DFT results

InAlSe$_2$Te in No. 8, -1.6% biaxial strain in the (001) plane | rVV10 (remark: without LO-TO splitting) | highest zone-center phonon 304 cm-1
Cu$_2$GaAsSe$_4$ in No. 121 | DFT (PBEsol) | lowest optical phonon at the zone centre (negative if imaginary) 42.78 cm⁻¹